DFT results

HISS run on Cd₂Zn₂SeS₃ (C2) finished: cell volume per atom = 23 Å3/atom
optB88-vdW run on zinc silicon diarsenide (ZnSiAs₂) (R3m) finished: cell volume per atom = 23 Å3/atom
DFT (PBEsol) run on GaAl4PSb4 (R3m) finished: G_VRH = 31.36 GPa, aggregate Young's modulus Y (VRH) = 79.62 GPa, elastic constant C11 = 103.9 GPa, elastic constant C12 = 35.91 GPa, elastic constant C13 = 31.09 GPa, elastic constant C33 = 113.8 GPa
r2SCAN meta-GGA run on Ta₆GaSb (Pm3̄) finished: D(E) averaged from about 0.2 eV below to about 0.2 eV above E_F = 1.112 states/eV per atom
DFT (PBEsol) run on Y₄SiGe₃O₁₄ (Pm) finished: transverse sound velocity v_t of the polycrystalline aggregate = 3.334 km/s, Debye characteristic temperature from elastic data = 466.3 K
AM05 run on PbSi₄C₅ (R3m) (remark: doubtful: it includes the strain energy of another functional's geometry) finished: enthalpy of formation = 0.3 eV atom⁻¹
HSE06 hybrid DFT run on LaLu₃N₂Se₂F₂ (Cm), (010) biaxial strain, ε = +1% finished: theoretical E_gap = 2.4 eV
MACE-MPA-0 (machine-learned potential) run on ZrNbSn (I4/mmm), (110) biaxial strain, ε = +1% finished: lowest optical phonon frequency at Γ (imaginary shown as negative) = 74.83 1/cm
HSE06 hybrid DFT run on Y₂In₂GaN₅ (R3̄m), (101̄0) biaxial strain, ε = -2.25% finished: cell volume per atom = 12 Å3/atom
HSE06+D3(BJ) run on Nb₂Te (P4/nmm) finished: cell volume per atom = 20 Å3/atom
PET-MAD-S 1.6+D3(BJ) (machine-learned potential) run on MgCdZn₂Se₄ (I4̄2m) finished: cell volume per atom = 25 Å3/atom
PBEsol+DMFT run on Zr₂TiC₃ (Immm) finished: largest local d moment surviving at long times in the paramagnet = 0.000 μB, maximum instantaneous local moment of a d shell = 1.475 μB, quasiparticle mass enhancement = 1.015
PET-OMat-S+D3(BJ) (machine-learned potential) run on AgLaTe₂ (R3̄m) finished: elastic constant C44 = 7.37 GPa, Poisson's ratio (Voigt–Reuss–Hill average) = 0.382, isotropic aggregate V_P = 3.052 km/s, transverse sound velocity v_t of the polycrystalline aggregate = 1.335 km/s, Debye characteristic temperature from elastic data = 144.1 K
HSE06 hybrid DFT run on MgCd₄S₅ (R3m), (112̄0) biaxial strain, ε = -2.4% (remark: without LO-TO splitting) finished: top zone-centre optical mode = 384 1/cm
DFT (PBEsol) run on Ag₂Na₃H₅ (C2/m) (remark: doubtful) finished: directionally averaged hole effective mass (harmonic mean) = 0.786 m₀
vdW-DF-cx run on SnWPt₂S₄Se₄ (C2/m) finished: D(E) averaged from about 0.4 eV below to about 0.4 eV above E_F = 0.297 states/eV per atom